Calculated properties

[a mean-field microkinetic model on rev-vdW-DF2 (worse than guessing on published processes)] thermal ALD of Cu on Cu(111) from [Cu(Me-amd)]2, then Zn(C2H5)2, doses: 10 Pa for 2 s then 100 Pa for 10 s, with 5 s purges, Me-amd: N,N'-dimethylacetamidinate (remark: this model missed its lab check; the precursor already loosens a ligand as it lands; the model has no sink for the precursor's carbon, so any that stays limits growth; unlimited, CVD-like growth from an endless supply of gas, with solid C favoured): net areal density of Cu atoms added per cycle at 400 °C = 240000 atoms/nm²